First-principles data

Ti$_7$Cd$_3$C$_4$ (R-3m) was studied in r2SCAN, where its volume equals 14.2 Å³ per atom.
YNiZnSi2 (I-4m2) was studied in PBEsol, where its volume equals 15.3 Å³ per atom.
Within r2SCAN, Mg$_2$Ni$_9$Ga$_8$ (I4/m) is found to have a volume of 12.7 Å³ per atom.
Within r²SCAN+rVV10, ordered GaTe$_{0.5}$Se$_{0.5}$ (R3m) is found to have a volume of 27.3 Å³ per atom.